Calculated properties

Formula	Space group	Functional	Remark	Adsorption energy ΔE_H calculated with HSE06+D4 [eV]
(110) GaO6Pr3 surface	Cmc2_1, no. 36	the study of adsorption in HSE06+D4 (starting from r2SCAN's structures)	at this coverage	0.601